Calculated properties

| formula | case | method | remark | shortest distance from the molecule's F to an inhibitor's H [Å] | height of the precursor's Mo above the undisturbed layer's top heavy atom [Å] | net Bader charge of the adsorbed molecule [e] |
|---|---|---|---|---|---|---|
| bare Mo(110) slab | MoF6 adsorbed on a full inhibitor layer of pyridine (bound by pyridine → C5H4N* + ½ H2; 4.6 per nm²), 1.54 nm² surface unit cell | r²SCAN+rVV10 | the adsorbed precursor is ionized, so this holds only at about one per cell | 2.23 | 1.8 | -1.04 |